Fe$_3$As(10$\bar{1}$0) surface in P6$_3$/mmc, no. 194, t$_{film}$ = 4.3 Å by PBEsol+DMFT => maximum long-time d-shell magnetic moment in the paramagnetic phase 2.274 Bohr magnetons, largest instantaneous d-shell moment m$_{inst}$ 2.595 Bohr magnetons
Sn5Ge9 in Imm2 by r2SCAN+SOC => DOS within ~0.4 eV of E$_F$ 0.068 states/eV per atom
MgCr$_5$S$_8$ in I$\bar{4}$m2, no. 119, neutral Mg self-interstitial, calculated in a cell of 28 atoms by r2SCAN => DOS within ~0.4 eV of E$_F$ 0.151 states/eV per atom, spin polarisation in the vicinity of the Fermi level 97.28 %, net magnetic moment of the simulation cell (spin only) 34 Bohr magnetons, maximum site-projected spin moment 3.591 Bohr magnetons
ZrIBr$_2$ in Cmcm, no. 63, S-on-Br substitution, on 1 of 16 sublattice sites by r2SCAN-L => DOS within ~0.4 eV of E$_F$ 0.234 states/eV per atom